Simulation summary

| Formula | Method | Breaking O-C bond distance at the TS [Å] | Rigid-slab imaginary frequency at the first-order saddle point, given as a positive number [cm^-1] | net adsorbate charge at the transition state from Bader analysis [e] | E_ZPE(TS) − E_ZPE(IS) [eV] |
|---|---|---|---|---|---|
| the reaction HCOOH* → CHOH* + O* on Rh(100) | rev-vdW-DF2 | 1.99 | 358 | -0.55 | -0.05 |